Computed values

La2FeTiO6 (P4/mmm)
functional: DFT (PBE)
mean distance from the Ti site to its 6 nearest neighbours: 1.943 Å

Ba2TiRuO6 (C2/m)
functional: DFT (PBE)
mean distance from the Ti site to its 6 nearest neighbours: 2.035 Å

Ti2Pt2S7Se (Cm)
functional: DFT (PBE)
mean distance from the Ti site to its 6 nearest neighbours: 2.474 Å

NiP2TiSe6 (C2)
functional: rev-vdW-DF2
mean distance from the Ti site to its 6 nearest neighbours: 2.600 Å